Computed values

r2SCAN-D4/SMD//B3LYP-D4 with no outer waters gives the aqueous equilibrium [Au(H2O)4]³⁺ + NH3 ⇌ [Au(NH3)(H2O)3]³⁺ + H2O (remark: the same calculation in ωB97M-V/SMD missed its lab check; the method's mean absolute error on like measurements is 8.8 log units) a lg K for complex formation at 25 °C of 22.6.